compound; symmetry; system; method; remark; result
β-Si3N4(0001) with 6.0 × 10¹⁴ cm⁻² OH and 6.0 × 10¹⁴ cm⁻² NH; -; bis(cyclopentadienyl)ruthenium adsorbed, lateral cell area: 1.50 nm²; transition-state theory on rev-vdW-DF2//r2SCAN+rVV10; "not checked against measurements; the slab has a lower form"; "Arrhenius activation energy for molecular desorption (250 °C) 0.42 eV; log10 of the rate constant for non-dissociative desorption in s⁻¹ at 150 °C 11.7; log10 of the rate constant for non-dissociative desorption in s⁻¹ at 250 °C 12.6"
gas-phase reaction Zr(vinyl)(OMe)3 → Zr(OMe)3 + vinyl; -; -; r2SCAN-D4//PBE0-D3(BJ); not checked against measurements; bond dissociation enthalpy at 298 K 308.0 kJ mol⁻¹
orthorhombic ZrSi2; Cmcm, no. 63; H interstitial, in equilibrium with H2 at 1 bar, compound phases excluded; r2SCAN+rVV10 on rescaled r2SCAN geometries; not checked against measurements; "common logarithm of the equilibrium H-to-host atom ratio in solid solution at 100 °C -16.4; common logarithm of the equilibrium H-to-host atom ratio in solid solution at 400 °C -10.5; common logarithm of the equilibrium H-to-host atom ratio in solid solution at 800 °C -7.8"
cubic GaP; -; Mg interstitial, q = +2, defect density 1×10²⁰ cm⁻³, without phonon-carrier scattering; r2SCAN + T-matrix and Boltzmann transport; "this method missed its lab check on dopants that give free carriers; the defect's scattering is probably a little low"; "relative decrease in lattice thermal conductivity κL at 300 K 43 %; 300 K thermal resistivity rise due to defects 7.2 m K/kW"
monoclinic InGaZnO4; P2/m, no. 10; oxygen–zinc divacancy (Va(O)–Va(Zn)), Ga and Zn ordered in rows, charge +1, spin 1/2, on the O site with 2 Ga and 2 Zn at a mean 1.99 Å, about C1 symmetry, nucleus: O with 1 Zn at 2.03 Å and 3 In at 2.13 to 2.17 Å, 2.73 Å from the atom with the most spin; HSE06; -; "isotropic ¹⁷O HFCC -4.39 MHz; ¹⁷O anisotropic HFCC A_aniso (A∥ = A_iso + 2A_aniso) -11.9 MHz; oxygen-17 quadrupole coupling constant (QCC) -1.18 MHz; EFG asymmetry parameter η 0.88; Voronoi spin population of the atom 0.064 electrons; site-projected net spin of s character (PAW sphere) 0.001 electrons"
polar Pca2₁ Hf0.5Zr0.5O2 with cation-site fractions of 6.25% Ca and 12.5% Nb; -; 0 GPa, Hf13Zr13Nb4Ca2O64 quasirandom supercell, single configuration; HSE06; not checked against measurements; "Hill bulk modulus, BH 186 GPa; Hill average of the shear modulus, μH 100 GPa"
β-Ga2O3; C2/m, no. 12; C-on-O substitution, O site, CN = 4 (Ga), d_avg = 2.01 Å, M = 1 μB (q = -1), 0 μB (q = -2), metastable at q = -1; HSE06; such barriers missed their lab check, and real ones can be far lower; "Eb,n (classical, CC diagram, q = -1 before capture) 0.01 eV; electron capture barrier from Marcus theory (initial charge state -1) 0.01 eV"
(010)-oriented YF3 surface; -; reaction Y* + NH3(g) → Y(NH3)* at a top Y atom (originally bonded to 8 F), lateral cell area of 1.66 nm²; r2SCAN+rVV10; not checked against measurements; ligand-uptake reaction energy -1.15 eV